First-principles data

compound & case & method & remark & enthalpy of mixing from the two-dimensional end members WS2 and MoS2 of the same structure type [meV atom⁻¹] \\
\hline
MoW3S8 & sheet & PET-OMat-S (machine-learned potential) & doubtful: the cell and its end members may not have kept one structure & -0.508 \\
ordered Mo0.5W0.5S2 & isolated sheet & HSEsol & doubtful: it includes the strain energy of another functional's geometry & -2.027 \\